Simulation summary

With r2SCAN, we obtain for B at the Σ5 (001) twist grain boundary in bcc W (interstitial, 1.99 solute atoms per nm²) a shortest B-W distance of 2.19 Å, a Bader charge of the B solute of -1.22 e and an expansion normal to the boundary, relative to the clean one of 0.07 Å.